Simulation summary

| Crystal | Symmetry | Case | Theory | Remark | Computed VBM–CBM gap [eV] | measured |
|---|---|---|---|---|---|---|
| tiemannite (HgSe) | - | - | B3LYP | - | 0.0 | band gap 0.0 eV (zero-gap material) |
| tetragonal Fe<sub>2</sub>NiRu | P4/mmm | - | r²SCAN | - | 0.0 | - |
| WMoS3Se | P3m1 | +1.6% biaxial strain in the (0001) plane, other dimensions held | rev-vdW-DF2 | - | 0.4 | - |
| trigonal B<sub>6</sub>NSb<sub>5</sub> | P31m | - | HSE06@PBE | - | 0.9 | - |
| Hf3SnO8 | P-4m2 | - | r²SCAN | - | 3.2 | - |
| cubic NiSiV | F-43m | (111) plane strained biaxially by +4.5% | LDA | - | 0.0 | - |
| tetragonal N<sub>5</sub>Sc<sub>3</sub>Y<sub>2</sub> | I4/mmm | - | optB88-vdW | doubtful: so small a gap may close between the k-points | 0.0 | - |
| tetragonal O<sub>6</sub>Pb<sub>2</sub>SnTi | P4/mmm | - | HSE | - | 3.3 | - |
| rhombohedral GeHfMg<sub>2</sub>O<sub>6</sub> | R3 | - | HSE | - | 5.5 | - |
| monoclinic As<sub>2</sub>O<sub>7</sub>Zn<sub>2</sub> | C2/m | lattice parameters set to Cd<sub>2</sub>As<sub>2</sub>O<sub>7</sub> values | GGA-PBE | - | 1.2 | - |
| tetragonal Cd<sub>2</sub>HfO<sub>6</sub>Sn | I4mm | external pressure of 6 GPa | LDA | - | 0.2 | - |
| trigonal SeTeZn<sub>2</sub> | P3m1 | - | GGA-PBEsol | - | 0.4 | ZnSe0.5Te0.5 (alloy, F-43m): band gap 2.3 eV |